Q: What does revPBE+D3 give for Sr2YbNbO6 (P21/c)?
A: The net magnetization is 0.10 μ_B/atom.

In experiments on NiO (Fm-3m), the longitudinal speed of sound is 6.58 km/s (298 K), the transverse speed of sound is 3.65 km/s (298 K) and the Debye temperature is 595 K (NaCl structure, calorimetric).
Task: estimate the LDA result for rock-salt NiO.
Answer: compressional wave velocity vp 6.91 km s⁻¹, shear sound velocity 3.20 km s⁻¹ and Debye temperature 519 K